Calculated properties

bare Mo(110) versus amorphous SiO2 with 4.1 OH per nm², initial uptake of HfCl4 after the inhibitor aniline (100 Pa; a layer with a one-molecule gap in each cell wherever it stays), precursor at 10 Pa
functional: transition-state theory on rev-vdW-DF2//r2SCAN+rVV10 (no better than guessing on published processes)
remark: this method missed its lab check on sticking probabilities; first steps on ideal surfaces, not a film's selectivity; one patch of a glass that a learned potential made; the slab has a lower form; this approach missed its lab check on selectivity; uptake on Mo(110) may be too high
base-10 logarithm of the uptake rate on Mo(110) relative to SiO$_2$ at 150 °C: 0.1
base-10 logarithm of the uptake rate on Mo(110) relative to SiO$_2$ at 250 °C: 0.4
base-10 logarithm of the uptake rate on Mo(110) relative to SiO$_2$ at 350 °C: 1.0

gaseous SiMe2(NMe2), name: (dimethylamido)dimethylsilicon
functional: ωB97M-V//ωB97X-D3(BJ)
Si 3p AO contribution to the excess-electron MO (optimized anion): 60 %
Si 3s AO contribution to the excess-electron MO (optimized anion): 20 %
H 1s AO contribution to the excess-electron MO (optimized anion): 7 %
C 2p AO contribution to the excess-electron MO (optimized anion): 7 %
r$_{rms}$ of the extra electron's orbital in the relaxed anion: 1.9 Å

Li in place of Al at the 180° domain wall on (10-10) in wurtzite AlN, the zigzag inversion boundary IDB*, charge -2, one defect per 93 Å² of wall
functional: r2SCAN+rVV10
smallest Li bond length, most stable domain-wall configuration: 1.97 Å
Li Bader charge at the energetically favored wall site: 0.87 e
distance from Li to its nearest bonded neighbour in the preferred domain: 2.01 Å
Bader atomic charge of Li in the domain where it is most stable: 0.87 e

amorphous SiO$_2$ with 4.1×10¹⁴ OH/cm², reaction Ru(PhEt)(Et-chd) → Ru(PhEt)* + Et-chd (Ru(PhEt)(Et-chd) = (1-ethyl-1,4-cyclohexadiene)(ethylbenzene)ruthenium) at a full inhibitor layer of trimethoxy(propyl)silane (bound by Si(nPr)(OMe)3 + H* → SiC5H13O2* + CH4O; 2.8 per nm²), less one molecule per cell,, lateral cell area 1.45 nm², under 10 Pa of gas
functional: transition-state theory on HSE06-D3(BJ)//r2SCAN+rVV10
remark: not checked against measurements; no saddle was found; one patch of a glass that a learned potential made; the products lie above the transition state; the slab has a lower form; with estimated vibrations
log10 of the net turnover frequency in s⁻¹ at 150 °C, neglecting competing reactions: -25.0
log10 of the net turnover frequency in s⁻¹ at 250 °C, neglecting competing reactions: -19.4
log10 of the net turnover frequency in s⁻¹ at 350 °C, neglecting competing reactions: -15.6

Zn-Hf co-doped wurtzite GaN with 12.5% Zn and 12.5% Hf on the cation sites, stress-free, one Ga$_{36}$Zn$_6$Hf$_6$N$_{48}$ SQS, homogeneous ferroelectric reversal along the path through the layered-hexagonal nonpolar reference
functional: r2SCAN+rVV10
remark: not checked against measurements
polarization reversal barrier: 313.2 meV per formula unit
total energy change on polarization reversal with the dopant configuration frozen: -3.5 meV per formula unit
spontaneous polarization P$_s$ (half the switched charge along c): 124.9 μC cm⁻²

formation of Mo* and Br* from MoBr* on Si-terminated tetragonal MoSi$_2$(112) precovered with 12.1 × 10¹⁴ O atoms/cm², supercell area of 1.24 nm²
functional: r2SCAN+rVV10//rev-vdW-DF2
remark: the same calculation in rev-vdW-DF2 missed its lab check on clean surfaces' barriers; the layer has a lower arrangement that the search missed; the surface itself rearranges; the layer rearranges into a higher form than its reference, and a lower one may exist; may include a further rebuilding of the surface
E$_{TS}$(covered) − E$_{TS}$(clean), both relative to the gas phase: 0.59 eV

α-alumina, P substitutional on Al (P$_{Al}$), charge -1, spin 1/2, about C3 symmetry, nucleus: Al with 6 O at 1.87 to 1.98 Å, 3.18 Å from the atom with the most spin
functional: HSE06
²⁷Al nuclear quadrupole coupling constant (NQCC): 2.38 MHz
asymmetry of the EFG tensor: 0.00
integrated spin magnetization in the atom's Voronoi volume: 0.009 electrons
site-projected net spin of s character (PAW sphere): -0.001 electrons
p-orbital spin population in the atom's PAW sphere: -0.001 electrons
N$_d$↑ − N$_d$↓ in the atom's PAW sphere: 0.001 electrons

initially bare cubic TaN(100), after adsorbing 20.8 F per nm², 0.77 nm² cell
functional: r2SCAN+rVV10
remark: a rebuilt layer, which a real surface needn't reach; r2SCAN+rVV10's magnetism here may be an artefact; the slab may be too thin; the starting surface has a lower form
mean net atomic charge (Bader) before modification, surface Ta that gains 1 added F neighbors: 1.94 e
average Bader charge on surface Ta atoms with 1 added F, after surface modification: 2.19 e
starting mean length of the surviving Ta–N back bonds at surface Ta to which 1 added F will be bonded: 2.191 Å
final mean length of surviving Ta–N back bonds at surface Ta coordinated by 1 added F: 2.193 Å